DFT results

Within optB88-vdW on rev-vdW-DF2 geometries, an ordered monolayer of the phosphonic acid C2H7O3P (R-PO(OH)2 → RPO3H* + ½ H2, R = ethyl) on bare W(110) surface (coverage 3.54 molecules nm⁻², 1 per surface cell) (remark: not checked against measurements; noisy by about 0.05 eV) is found to have a work function of the uncoated surface of 5.05 eV.